DFT results

compound; symmetry; theory; result
FePt3Ni12; P4/mmm; EAM (force field); "elastic stiffness constant C44 109.7 GPa; polycrystalline Poisson's ratio ν (Hill average) 0.341; polycrystalline longitudinal elastic wave velocity v_l 4.859 km s⁻¹; polycrystalline shear wave velocity 2.389 km s⁻¹; Debye temperature from elastic constants 355.7 K"
ScAl6GaAs8; P3m1; HSE; calculated band gap 1.66 eV